cubic Y2O3 [Ia-3], F on O's site next to N on O's site, charge -1, spin 1/2, about C1 symmetry, nucleus: Y with 6 O at 2.28 to 2.34 Å, 3.84 Å from the atom with the most spin by HSE06 (remark: hardly checked against measurements for such a metal; this charge is never the stable one; the orbital term is left out, and may be large; the isotropic part lacks core polarization) -> isotropic ⁸⁹Y hyperfine coupling a -26.7 MHz, axial ⁸⁹Y hyperfine coupling b (A∥ = a + 2b) -1.38 MHz